First-principles data

Task: estimate the r²SCAN+SOC result for a neutral Mo vacancy in Ti6MoCu (I4/mmm) (32-atom cell, from the pure elements) (remark: doubtful: it includes the strain energy of another functional's geometry).
Answer: formation enthalpy 1.23 eV

Task: estimate the HISS result for rhombohedral CaMg2Pt9 (No. 166).
Answer: density of states N(E) averaged over approximately E_F ± 0.4 eV 0.453 states/eV per atom

Task: estimate the MACE-MPA-0 (machine-learned potential) result for Mg2ZnCdS3Se (Amm2).
Answer: E_form -1.01 eV atom⁻¹

Task: estimate the PBEsol result for tetragonal HfMn2Pt9 (No. 123).
Answer: density of states N(E) averaged over approximately E_F ± 0.4 eV 0.702 states/eV per atom, spin polarisation near the Fermi level 32.30 % and maximum spin magnetic moment on a single atom 3.812 μ_B

Task: estimate the r²SCAN result for a neutral zinc monovacancy (next to 4 Ni and 8 Zn) in tetragonal NiAuZn6 (No. 123) (supercell size: 32 atoms).
Answer: average displacement of first-nearest-neighbor atoms away from the defect site -0.086 Å and largest displacement magnitude among host-lattice atoms 0.241 Å

Task: estimate the HSE06 result for the (110) surface of Nb2WMo (P4/mmm) (9.0 Å film).
Answer: computed band gap 0.00 eV

Task: estimate the r²SCAN result for a neutral antimony monovacancy in monoclinic AgSbSe3 (No. 12) (supercell size: 30 atoms).
Answer: density of states N(E) averaged over approximately E_F ± 0.4 eV 0.423 states/eV per atom

Task: estimate the HSE06 result for the (010) surface of RaS2 (C2/c) (4.8 Å film).
Answer: CBM depth below vacuum 2.69 eV

Q: What does r²SCAN give for the (11-20) surface of NiCo2Ge2 (P-6m2) (5.8 Å film) (remark: not the ground state)?
A: The ⟨d_NN⟩ is 2.369 Å, the film thickness t from the outermost nuclear positions is 4.268 Å and the minimum interatomic distance is 2.313 Å.

Task: estimate the HSE06 result for Ti substituting for V (site 2 of 2) in V3Mo5 (P4/mmm) (16.7% Ti).
Answer: density of states N(E) averaged over approximately E_F ± 0.4 eV 0.551 states/eV per atom

Q: What does PBEsol give for neutral selenium on the palladium site (next to 4 Se and 2 Te) in monoclinic Pd2TeSe3 (No. 7) (supercell size: 24 atoms)?
A: The density of states N(E) averaged over approximately E_F ± 0.4 eV is 0.540 states/eV per atom.

Task: estimate the HSE06 result for the (110) surface of monoclinic SrGeV2O8 (No. 12) (9.2 Å slab).
Answer: CBM depth below vacuum 5.00 eV

Q: What does r²SCAN give for a neutral oxygen monovacancy (site 2 of 5) in monoclinic Ca2CrPO7 (No. 8) (supercell size: 33 atoms)?
A: The total magnetic moment per cell is 3 μ_B and the maximum spin magnetic moment on a single atom is 0.847 μ_B.

Task: estimate the MACE-MPA-0 (machine-learned potential) result for trigonal TiPd7Cu4 (No. 164).
Answer: V/N 14.3 Å^3/atom

Task: estimate the PET-OMAD-S (machine-learned potential) result for a neutral iridium interstitial in tetragonal Ca2IrPd3Ga4 (No. 115) (vs. pure elements, 30 atoms/cell).
Answer: formation enthalpy 1.11 eV

Q: What does r²SCAN+SOC give for tetragonal Au3Cu2Ge (No. 123)?
A: The density of states N(E) averaged over approximately E_F ± 0.4 eV is 0.321 states/eV per atom.